r2SCAN+rVV10 gives carbon dioxide (CO<sub>2</sub>) (Pa-3) a formation energy from the elements of -1.38 eV/atom.
r²SCAN gives OsScPb<sub>2</sub>O<sub>6</sub> (C2/m) a formation energy from the elements of -1.89 eV/atom.
r²SCAN predicts that Sc4InN5 (P4/nmm) has a formation energy from the elements of -1.72 eV/atom.
r²SCAN predicts that AlIr(OH)6 (P21) has a formation energy from the elements of -1.39 eV/atom.
r²SCAN gives Cu<sub>3</sub>TiSi<sub>3</sub> (C2/m) a formation energy from the elements of -0.24 eV/atom.
r²SCAN predicts that PbZrF8 (I-4m2) has a formation energy from the elements of -3.03 eV/atom.
r²SCAN predicts that PdLi<sub>23</sub>Te<sub>12</sub> (P-4m2) has a formation energy from the elements of -1.13 eV/atom.
r2SCAN+rVV10 gives MnSnS2 (P-3m1) a formation energy from the elements of -0.66 eV/atom.
r²SCAN predicts that ScRu3Au (P21/c) has a formation energy from the elements of -0.33 eV/atom.
r²SCAN predicts that GaMo<sub>2</sub>B<sub>2</sub> (Cmmm) (spin-unpolarized) has a formation energy from the elements of -0.31 eV/atom.
r²SCAN predicts that RhCo<sub>2</sub>Li (P3m1) has a formation energy from the elements of 0.08 eV/atom.
r2SCAN+rVV10 gives Al<sub>2</sub>GeSb<sub>2</sub> (P-42m) a formation energy from the elements of -0.16 eV/atom.
r2SCAN+U+rVV10 predicts that VSnMnO<sub>6</sub> (Pca2<sub>1</sub>) has a formation energy from the elements of -2.07 eV/atom.
r2SCAN+rVV10 predicts that NiAs-type nickel bismuthide has a formation energy from the elements of 0.00 eV/atom. When it is measured, the formation enthalpy is -7.8 kJ/mol.
r²SCAN predicts that InAuZn<sub>2</sub>O<sub>4</sub> (R-3m) has a formation energy from the elements of -1.41 eV/atom.
r²SCAN predicts that ZrPdSi (Pnma) has a formation energy from the elements of -1.04 eV/atom.